Simulation summary

an extra Cu atom in amorphous MgSiO3, charge +1, mean over cells | r2SCAN+rVV10 on r2SCAN geometries (remark: not checked against measurements; a learned potential made the glass) | ΔE‡ for 10 Å migration from the lowest-energy site 1.88 eV
lithium interstitial in amorphous Zr2Al2O7, total charge +1, sample mean over the set of cells | r2SCAN meta-GGA (remark: not checked against measurements; a learned potential made the glass) | ΔE‡ for 10 Å migration from the lowest-energy site 2.00 eV
an extra Li atom in amorphous SiO2 with one OH group to six Si, charge +1, mean over cells | HSE06 on r2SCAN geometries (remark: not checked against measurements; the glass is a bond-switching model) | ΔE‡ for 10 Å migration from the lowest-energy site 0.75 eV
an extra Na atom in amorphous Al2SiO5, charge +1, mean over cells | r2SCAN+rVV10 on r2SCAN geometries (remark: not checked against measurements; a learned potential made the glass) | ΔE‡ for 10 Å migration from the lowest-energy site 1.60 eV
cobalt interstitial in amorphous Si2N2O, total charge +1, sample mean over the set of cells | DD-PBE0 on r2SCAN geometries (remark: not checked against measurements; a learned potential made the glass; the guest binds to a flaw of the glass in some cells) | ΔE‡ for 10 Å migration from the lowest-energy site 1.59 eV
lithium interstitial in amorphous SrTiO3, total charge +1, sample mean over the set of cells | r2SCAN meta-GGA (remark: not checked against measurements; a learned potential made the glass) | ΔE‡ for 10 Å migration from the lowest-energy site 1.45 eV
one excess Al atom in amorphous Si-rich silicon nitride (SiN) hydrogenated to 13 at.% H, total charge +1, sample mean over the set of cells | DD-PBE0 on r2SCAN geometries (remark: not checked against measurements; the glass is a bond-switching model) | ΔE‡ for 10 Å migration from the lowest-energy site 3.35 eV
aluminum interstitial in amorphous HfSiO4, total charge +3, sample mean over the set of cells | r2SCAN meta-GGA (remark: not checked against measurements; a learned potential made the glass) | ΔE‡ for 10 Å migration from the lowest-energy site 3.09 eV
potassium interstitial in amorphous MgAl2O4, total charge +1, sample mean over the set of cells | r2SCAN+rVV10 on r2SCAN geometries (remark: not checked against measurements; a learned potential made the glass; a lower path may be missing) | ΔE‡ for 10 Å migration from the lowest-energy site 3.66 eV
copper interstitial in amorphous Si4O5N2, total charge 0, sample mean over the set of cells | r2SCAN+rVV10 on r2SCAN geometries (remark: not checked against measurements; a learned potential made the glass; charge or spin leaves the guest in some cells; a lower path may be missing) | ΔE‡ for 10 Å migration from the lowest-energy site 2.41 eV
sodium interstitial in amorphous Zr2Al2O7, total charge +1, sample mean over the set of cells | HSE06 on r2SCAN geometries (remark: not checked against measurements; a learned potential made the glass) | ΔE‡ for 10 Å migration from the lowest-energy site 2.30 eV
sodium interstitial in amorphous GeO2, total charge +1, sample mean over the set of cells | HSE06 on r2SCAN geometries (remark: not checked against measurements; a learned potential made the glass) | ΔE‡ for 10 Å migration from the lowest-energy site 0.43 eV